baddeleyite-type hafnium(IV) oxide, W<sub>Hf</sub>–Lu<sub>Hf</sub> center by PBE0 → pair binding energy for (Lu<sub>Hf</sub>–W<sub>Hf</sub>)<sup>+1</sup> from Lu<sub>Hf</sub><sup>-1</sup> + W<sub>Hf</sub><sup>+2</sup> (positive means attraction) 0.59 eV, pair binding energy for (Lu<sub>Hf</sub>–W<sub>Hf</sub>)<sup>0</sup> from Lu<sub>Hf</sub><sup>-1</sup> + W<sub>Hf</sub><sup>+1</sup> (positive means attraction) 0.33 eV, pair binding energy for (Lu<sub>Hf</sub>–W<sub>Hf</sub>)<sup>-1</sup> from Lu<sub>Hf</sub><sup>-1</sup> + W<sub>Hf</sub><sup>0</sup> (positive means attraction) 0.09 eV, pair binding energy for (Lu<sub>Hf</sub>–W<sub>Hf</sub>)<sup>-2</sup> from Lu<sub>Hf</sub><sup>-1</sup> + W<sub>Hf</sub><sup>-1</sup> (positive means attraction) -0.26 eV